m-ZrO2, Al(Zr)-Hf(Zr), charge 0, spin 1/2, about C1 symmetry, nucleus: Al with 6 O at 1.85 to 2.11 Å, part of the defect, 2.11 Å from the atom with the most spin by DFT-HSE06 (remark: a lower, rearranged state exists; the isotropic part lacks core polarization) → a_iso(²⁷Al) -14.9 MHz, axial part b of the aluminum-27 hyperfine interaction (A∥ = A_iso + 2b) 0.86 MHz